DFT results

optB88-vdW//rev-vdW-DF2 predicts that CH2C(O)CHCC adsorbed on Al-terminated NiAl(100) (remark: the same calculation in rev-vdW-DF2 missed its lab check) has a reaction energy to form it from the gases CH4, H2O and H2 of 3.92 eV.